{"compound": "VCrBa2SO5", "space_group": "I4mm, no. 107", "system": "same cell size and shape as Ba2CrNbSO5", "method": "r2SCAN", "net spin moment [Bohr magnetons per atom]": 0.30}
{"compound": "Ga2InAsSb2", "space_group": "P3m1, no. 156", "system": "under biaxial strain of -1.5% in the (10-10) plane", "method": "r2SCAN", "softest optical mode frequency at q = 0 (negative if unstable) [1/cm]": 34.56}
{"compound": "ordered In0.5Al0.5N", "space_group": "P3m1, no. 156", "system": "under uniaxial strain of -0.8% in the [1-100] direction", "method": "r2SCAN", "a [Å]": 3.291, "cell parameter along the c axis [Å]": 5.464, "mass per unit volume [g/cm³]": 5.471, "average nearest-neighbor distance [Å]": 1.947, "shortest Al nearest-neighbour distance [Å]": 1.858, "maximum first-shell bond length around aluminum [Å]": 1.986}
{"compound": "YCaC4", "space_group": "Cmmm, no. 65", "system": "under uniaxial strain of +3% in the [001] direction", "method": "optB88-vdW", "softest optical mode frequency at q = 0 (negative if unstable) [1/cm]": 82.28}